Computed values

formula & symmetry & case & method & remark & result \\
\hline
aqueous cleavage of the Si-O bond of Si(OH)2-O in the ring Si(OH)2O(SiH2O) (a cluster model of strained SiO2) by water (helped by H3PO4) & - & explicit solvation by 3 further H2O, 1 mol dm⁻³ etchant, by an associative mechanism & ωB97M-V/SMD//B3LYP-D4 & this method missed its lab check & G$_{rel}$ of the reactant complex (RC) at 25 °C, with the infinitely separated reactants set to zero 21.4 kJ/mol; relative Gibbs energy of TS1 (Si-O formation, 25 °C, separated reactants taken as zero) 32.6 kJ/mol; Gibbs energy of the addition intermediate at 25 °C measured from the isolated reactants 20.4 kJ/mol; Gibbs free energy of the product complex relative to the separated reactants at 25 °C -82.4 kJ/mol \\
interstitial molecular O$_{2}$ in amorphous indium zinc oxide (In:Zn = 2:1) & - & at a site beside a void where it rests at charge 0 as a triplet O2 molecule, with O bonded to Zn at 2.33 Å, and O bonded to Zn at 2.35 Å, Fermi level at the conduction band minimum, against O2 gas & HISS & a learned potential made the glass; not checked against measurements, and a related check on crystals missed; without dispersion; one site in one model; includes a lasting rearrangement of the glass & defect formation energy, q = -1 -0.08 eV; defect formation energy, q = -2 -1.09 eV \\
reaction Ru(CH2CHCHCH2)(PhEt)* → Ru(PhEt)* + CH2CHCHCH2* on Ru(0001) precovered with 7.5 H per nm² & - & 1.59 nm² cell, PhEt: ethylbenzene & harmonic transition-state theory on RPBE//rev-vdW-DF2 & the barrier may be far too high, as the path may not begin at the reactant's lowest pose; DFT didn't follow the whole path; may be too fast, as any rise to the separated fragments isn't counted & decadic logarithm of the forward rate coefficient in s⁻¹ at 200 °C -1.1; decadic logarithm of the forward rate coefficient in s⁻¹ at 300 °C 1.3; decadic logarithm of the forward rate coefficient in s⁻¹ at 400 °C 3.0; decadic logarithm of the reactive sticking coefficient at 300 °C in the absence of blocking by the layer -14.6 \\
(0001) surface of GaN, three quarters of its topmost gallium atoms capped by OH and the remainder by H$_{2}$O, after exchanging 5.7 OH per square nanometer for chlorine & - & removal of one surface atom as GaCl3(g), surface area of 1.05 nm² per cell & rev-vdW-DF2//r2SCAN+rVV10 & not checked against measurements; a rebuilt layer, which a real surface needn't reach; an upper bound; the polar slab has an unscreened field; the starting surface has a lower form & energy required for removal at the least strongly held site found, any ligands being taken from the surface 4.13 eV \\
gaseous LaCp2 & - & name: bis(cyclopentadienyl)lanthanum & r2SCAN-D4//ωB97X-D3(BJ) & not checked against measurements; a ground state's spin is unsure & adiabatic electron affinity 0.51 eV \\
Al3Sc & Pm-3m & free-standing 1.18 nm thick (111) film, 5 atomic layers, with 3.5 O atoms/nm² adsorbed in an ordered layer on the top face, 300 K, current along [10-1] & RPBE on rescaled r2SCAN geometries & not checked against measurements & width-normalized ballistic conductance at ΔE$_{F}$ = -0.2 eV 6.04 G₀/nm; width-normalized ballistic conductance at ΔE$_{F}$ = -0.1 eV 5.59 G₀/nm; width-normalized ballistic conductance at ΔE$_{F}$ = +0.1 eV 5.30 G₀/nm; width-normalized ballistic conductance at ΔE$_{F}$ = +0.2 eV 5.08 G₀/nm \\
aqueous conversion of [Ge(HO2)2(OH)2(H2O)] (trigonal bipyramidal, singlet, ligand bound by 2 O, protonated at O ×2) to [Ge(HO2)2(OH)2] (tetrahedral, singlet, ligand bound by 2 O, protonated at O ×2) & - & balanced by liquid water; ligand, in any protonation state: peroxide & ωB97M-V/SMD//B3LYP-D4 with no outer waters & not checked against measurements & standard-state Gibbs free energy change (25 °C) -9.3 kJ/mol \\
the gas-phase silylation GaF3 + SiH4 → Ga(SiH3)F2 + HF & - & - & CCSD(T)//ωB97X-D3(BJ) & not checked against measurements; its basis overbinds saddles with such heavy atoms, so the barrier is probably too low & ΔH‡(298 K) relative to separated reactants on the singlet surface 118.6 kJ/mol \\
gaseous RuF2(CO)4 & - & name: tetracarbonyldifluororuthenium & ωB97X-D3(BJ) & - & Ru–F distance (center to ligand) 1.980 angstrom; shortest distance from the central ruthenium atom to a ligand carbon atom 1.913 angstrom; maximum Ru–C distance (central atom to ligand) 1.990 angstrom; min ∠C-Ru-C 94 deg; ∠(C–Ru–C)_max 169 deg; smallest ∠(C–Ru–F) 86 deg \\
layered hexagonal (held flat) AlN with Zn on 4.17% of the cation sites and V on 2.08% of the cation sites & - & stress-free, one quasi-random Al45Zn2VN48 cell & DFT (PBEsol) & not checked against measurements & a lattice parameter 3.304 angstrom; lattice constant c 4.174 angstrom \\
Si(111) terminated with one F per outermost Si atom & - & etch step (*Si)2SiF2 + F(g) → (*Si)SiF3 + *Si• (F• breaking the Si-Si back bond; once the site has reacted with 1 F2), surface area of 1.15 nm² per cell & r2SCAN+rVV10 & an adsorbed atom starts beneath the surface; the path was followed in a higher electronic state & r(Si–F) for the newly formed bond, product 1.57 angstrom \\
bare α-Al2O3(0001) & - & C atom (bonded to H and 2 C; one of 5 alike) of intact adsorbed MgCp2, coverage 0.73 per nm² & r2SCAN ΔSCF on r2SCAN+rVV10 geometries & not checked against measurements; partly dissociated, with a bond stretched by over 18% & C 1s binding energy shift relative to C bonded to H, 2 C and Mg in gas-phase MgCp2 -1.06 eV; initial-state part of the C 1s shift (relative to C bonded to H, 2 C and Mg in gaseous MgCp2) -0.19 eV; final-state (screening) part of the C 1s shift (relative to C bonded to H, 2 C and Mg in gaseous MgCp2) -0.87 eV \\
TaBr$_{5}$/Si$_{2}$H$_{6}$ thermal ALD of TaSi$_{2}$ (TaBr$_{5}$ dosed first) on Si-terminated TaSi$_{2}$(10-12) & - & doses: 10 Pa for 2 s then 100 Pa for 10 s, with 5 s purges & a mean-field microkinetic model on RPBE//rev-vdW-DF2 (worse than guessing on published processes) & this model missed its lab check; some by-products' volatility is assumed; saturation is unsure, as dense layers rebuild the surface; no growth of TaSi2; that may be false, as this functional puts deposition too far uphill & net Si GPC at 400 °C 0.13 atoms/nm²; net Ta GPC at 400 °C 0.067 atoms/nm² \\
amorphous Al2O3 between TiN(001) electrodes with 5.2 more O per nm² & - & Ti atom (bonded to 6 N at 2.11 to 2.17 Å; 4.3 Å into the electrode from the electrode's outer plane) in a stack & r2SCAN ΔSCF & atoms' shifts narrowly missed their lab check; one small model of the interface; the stack has a lower, rebuilt form & Ti 2p3/2 core-level binding energy referenced to E$_{F}$ and calibrated against one experimental peak 455.04 eV; Ti 2p core-level shift relative to the mean binding energy inside the electrode 0.00 eV \\
dissociation of adsorbed SiCl$_{3}$ into adsorbed SiCl$_{2}$ and Cl on Si/Ti-terminated C54 TiSi$_{2}$(131) (a < b < c setting) & - & - & rev-vdW-DF2 & - & Si–Cl distance in the transition state, breaking bond 2.76 angstrom; magnitude of the TS imaginary frequency with the slab atoms held fixed 111 cm^-1; net atomic Bader charges summed over the adsorbate in the transition state -0.90 e; change in forward activation energy on including zero-point energy -0.01 eV \\
wurtzite ZnO & - & O vacancy (VO), charge +1, spin 1/2, about C3v symmetry, nucleus: Zn with 3 O at 1.93 to 1.94 Å, with the most spin, mean of 3 alike & HSE06 hybrid DFT & this charge is never the stable one; the isotropic part lacks core polarization & a$_{iso}$(⁶⁷Zn) 68.6 MHz; b(⁶⁷Zn) (hyperfine convention A∥ = a + 2b) 5.62 MHz \\
SiO2 on Si0.5Ge0.5(001) strained to Si & - & Si dangling bond (backed by two Si and one Ge, a model of the Pb1 centre) near the interface, 1.0 Å into the Si0.5Ge0.5 from interface 1 & HISS & one site in one model; one charge is only metastable; the same calculation in HSE06 failed its lab check on Si and SiC & E(+1/0) − E$_{V}$, with E$_{V}$ of Si$_{0.5}$Ge$_{0.5}$ -0.29 eV \\
V$_{3}$GeN & Cmcm, orthorhombic & structure optimized with r2SCAN, axes chosen so that b > c > a & r2SCAN + Boltzmann transport with a constant relaxation time & this method missed its lab check on Hall coefficients for a constant mean free path; a lower, magnetic state may exist; a component's sign depends on the scattering that is assumed & ordinary low-field Hall coefficient R$_{H}$ for B ∥ a at 295 K (negative for electrons) -1.13 ×10⁻¹⁰ m³/C; ordinary Hall effect (OHE) coefficient in a weak b-axis magnetic field at 295 K (negative for electrons) -1.46 ×10⁻¹⁰ m³/C; ordinary Hall coefficient R$_{0}$ in the low-field limit (T = 295 K, H ∥ c, negative for electrons) -4.81 ×10⁻¹⁰ m³/C; direction-averaged ordinary low-field Hall coefficient R$_{H}$ at 295 K (negative for electrons) -2.47 ×10⁻¹⁰ m³/C \\
AlB2-type VB2 & P6/mmm & averaged over orientations, single crystal with fully diffuse surfaces & RPBE + a Boltzmann size-effect model & not checked against measurements; its bulk resistivity comes from a calculation that missed its lab check & resistivity of a 5 nm wide square wire at 295 K 23.1 micro-ohm cm; resistivity of a 10 nm wide square wire at 295 K 15.7 micro-ohm cm; resistivity of a 20 nm wide square wire at 295 K 12.0 micro-ohm cm; resistivity of a 50 nm wide square wire at 295 K 9.94 micro-ohm cm \\
the reaction IrCl3* + Si* → IrCl2* + SiCl* on Si-terminated IrSi(011) (axes b < a < c) & - & - & harmonic transition-state theory on r2SCAN+rVV10//rev-vdW-DF2 & the same calculation in rev-vdW-DF2 missed its lab check on barriers; a bond is so stretched that an adsorbate may be little more than its pieces; the surface itself rearranges; a lower path, on which other bonds change too, may exist; the path may not begin at the reactant's pose & log10 of the forward rate constant in s⁻¹ at 200 °C, per site at unit coverages 8.0; log10 of the forward rate constant in s⁻¹ at 300 °C, per site at unit coverages 8.8; log10 of the forward rate constant in s⁻¹ at 400 °C, per site at unit coverages 9.4 \\
complex formation step NH$_{3}$ + [Ga(NH$_{3}$)(H$_{2}$O)$_{5}$]³⁺ ⇌ [Ga(NH$_{3}$)$_{2}$(H$_{2}$O)$_{4}$]³⁺ + H$_{2}$O in aqueous medium & - & - & LC-ωPBE-D3(BJ)/SMD//B3LYP-D4 with no outer waters & the same calculation in ωB97M-V/SMD missed its lab check; the method's mean absolute error on like measurements is 8.8 log units & base-10 logarithm of the binding constant K at 25 °C 8.5 \\
gas-phase dissociative electron attachment e⁻ + BH(NHMe)2 → BH(NHMe) + NHMe⁻ & - & - & PBE0-D3(BJ)//ωB97X-D3(BJ) & not checked against measurements & thermochemical threshold E$_{th}$(0 K) 4.82 eV \\
F atom elimination from CF$_{3}$I upon gas-phase electron capture to leave the CF$_{2}$I⁻ anion & - & - & r2SCAN-D4//ωB97X-D3(BJ) & not checked against measurements & thermochemical threshold E$_{th}$(0 K) 2.67 eV \\
gaseous SnH2(vinyl) & - & name: dihydrido(vinyl)tin & B2GP-PLYP-D3(BJ)//ωB97X-D3(BJ) & not checked against measurements & vertical ionization potential 7.71 eV; adiabatic ionization energy 6.94 eV; vertical electron affinity 1.22 eV; adiabatic electron affinity 1.84 eV; anion vertical electron detachment energy (VEDE) 2.37 eV \\